| Formula | Symmetry | Case | Theory | Remark | Result |
|---|---|---|---|---|---|
| Ru12Al2In | I4/m | - | PET-OMat-S (machine-learned potential) | - | lowest q = 0 optical phonon frequency ν_opt (minus sign if imaginary) 101.8 cm-1 |
| Zr5Sn2C3 | R-3m | - | r²SCAN | - | enthalpy of formation -0.97 eV atom⁻¹ |
| Ca2Au4Zn3Ga | P-4m2 | - | r²SCAN | - | unit-cell parameter a 4.239 Å; length of lattice vector c 11.15 Å; D_calc 9.398 g/cm3; mean nearest-neighbour distance 2.700 Å |
| Ta3Pt | Cmmm | at a pressure of 8 GPa | GGA-PBEsol | - | density of states N(E) averaged over approximately EF ± 0.2 eV 0.916 states/eV per atom; mean carrier speed at the Fermi energy 4.134 10⁵ m/s |
| MgLi2SiS4 | I-42m | - | HSE | - | calculated minimum direct band gap 4.567 eV; direction-averaged hole mass mh (harmonic mean) 1.361 mₑ |
| InAl5P3Sb3 | P3m1 | - | HSE03 | - | calculated energy band gap 0.16 eV |
| ScAl3N4 | R3m | lattice fixed to that of GaAl3N4 | PET-OMat-S (machine-learned potential) | - | Voigt–Reuss–Hill shear modulus 77.23 GPa; Young's modulus (Voigt–Reuss–Hill average) 206.9 GPa; elastic constant C11 360.0 GPa; elastic constant C12 149.3 GPa; elastic constant C13 121.0 GPa; elastic constant C33 436.9 GPa |
| Y2Ga2Se | R-3m | (0001)-plane biaxial strain: +1.5% | r²SCAN | - | density of states N(E) averaged over approximately EF ± 0.2 eV 0.224 states/eV per atom; E_strained − E_unstrained 5.555 meV per atom; average of the two in-plane principal stresses (tension taken as positive) 2.647 GPa |
| UPd4Al | F-43m | - | GGA-PBEsol | doubtful: a missing or small moment may come from starting with too little spin, or none | enthalpy of formation -0.32 eV atom⁻¹ |
| Ni5PdGe3 | Amm2 | - | GGA-PBEsol | - | V/N 12.2 Å³ per atom |
| Au2InBi3 | P4/mmm | - | r²SCAN | - | V/N 25.8 Å³ per atom |
| TiNi2Au | P4/mmm | - | SevenNet-0 (machine-learned potential) | - | enthalpy of formation -0.37 eV atom⁻¹ |
| TaVPt4Ni2 | C222 | - | PET-OMat-S (machine-learned potential) | - | enthalpy of formation -0.50 eV atom⁻¹ |
| Ti2W5 | C2/m | - | PET-OMat-S (machine-learned potential) | without LO-TO splitting | maximum zone-center phonon frequency (no LO-TO splitting) 270 cm-1 |
| Cd2HfTiO6 | R3 | uniaxial strain ∥ [0001]: -1.5% | N12 | - | V/N 12.2 Å³ per atom |
| SrLaCuS3 | Cmcm | -0.8% uniaxial strain along [010] | PET-OMAD-S (machine-learned potential) | - | E_strained − E_unstrained 0.185 meV per atom; σ (uniaxial, tension positive) -0.327 GPa |
| AgAl2S3I | Cm | - | DFT-LDA | - | enthalpy of formation -0.94 eV atom⁻¹ |
| NaLiHfF6 | P312 | - | PET-OMat-S (machine-learned potential) | without LO-TO splitting | maximum zone-center phonon frequency (no LO-TO splitting) 571 cm-1 |
| Ru3CoAl4 | I4/mmm | +1% biaxial strain in the (110) plane | DFT-LDA | - | V/N 12.7 Å³ per atom |
| Heusler MnIr2Ga | - | - | GGA-PBEsol | - | bulk modulus B 257 GPa |
| Sb2Ga2SSe5 | P-3m1 | - | BEEF-vdW | - | V/N 26.1 Å³ per atom |
| Pb2VO4 | I4/mmm | - | GGA-PBEsol | - | enthalpy of formation -1.65 eV atom⁻¹ |
| CoNiSi2 | P2_1 | (010)-plane biaxial strain: +1.2% | r²SCAN | - | longest center-to-vertex distance in the Ni coordination polyhedron 2.769 Å; perpendicular strain ε⊥ along the (010) normal -1.023 % |
| Mo2IrCo2Pt3 | Pmm2 | - | HSE | - | density of states N(E) averaged over approximately EF ± 0.2 eV 0.462 states/eV per atom; spin polarisation of the electronic states near the Fermi level 25.10 %; largest on-site spin moment 2.370 μB |